| compound | system | theory | remark | log10 of the forward rate constant in s⁻¹ at 200 °C | log10 of the forward rate constant in s⁻¹ at 300 °C | log10 of the forward rate constant in s⁻¹ at 400 °C | log10 kb (s⁻¹ per site, unit coverages) at 300 °C |
|---|---|---|---|---|---|---|---|
| RuO(Me-amd)* decomposition to RuO* and Me-amd* on Ru(10-11) | Me-amd: N,N'-dimethylacetamidinate | harmonic transition-state theory on r2SCAN+rVV10//rev-vdW-DF2 | the same calculation in rev-vdW-DF2 missed its lab check on barriers | 7.1 | 8.3 | 9.2 | 7.4 |